First-principles data

* bare TiN(100) surface, surface N atom (bonded to 5 Ti, and to Ga of the adsorbate; level with the adsorbate-free surface's top heavy atom) beside intact adsorbed GaMe3, surface coverage 0.86 nm⁻²: r2SCAN on r2SCAN+rVV10 geometries N Bader charge (ground state) -1.80 e, Q$_{Bader}$ of N (final state, incl. core-hole charge) -1.50 e
* clean W(110), N atom (in C2H6N; bonded to 2 C, and to 2 W of the surface) of the adsorbed product of the step Hf(NMe2)4 → Hf(NMe2)3* + NMe2*, surface coverage 0.88 nm⁻²: r2SCAN on r2SCAN+rVV10 geometries (remark: the product may have lower forms) N Bader charge (ground state) -1.23 e, Q$_{Bader}$ of N (final state, incl. core-hole charge) -1.20 e, Bader electrons gained by the adsorbate upon core-hole creation (overestimates the charge transfer) 0.61
* wurtzite GaN, $\mathrm{N_{Ga}}$ defect, defect charge of +2: r²SCAN Bader effective charge of an individual N atom at a distance of 0.0 Å from the defect center 0.07 e, Bader effective charge of an individual N atom at a distance of 1.3 Å from the defect center -0.72 e, ⟨q$_{Bader}$⟩ over 2 N atoms at 1.4 Å from the defect centre -0.89 e, Bader effective charge of an individual N atom at a distance of 2.7 Å from the defect center -1.58 e, ⟨q$_{Bader}$⟩ over 2 Ga atoms at 2.8 Å from the defect centre 1.60 e, ⟨q$_{Bader}$⟩ over 2 Ga atoms at 2.9 Å from the defect centre 1.61 e
* Mo(110), with half a layer of O in threefold hollows (2×1), N atom (in C8H24N4Ta; bonded to 2 C and Ta; one of 3 alike) of reacted Ta(NMe2)5 (split into C8H24N4Ta (on Mo and O) and C2H6N (on Mo)), coverage 0.89 per nm²: r2SCAN on r2SCAN+rVV10 geometries (remark: other products may be lower) N Bader charge (ground state) -1.23 e, spread of the N 1s initial-state shifts across like atoms (highest minus lowest) 0.22 eV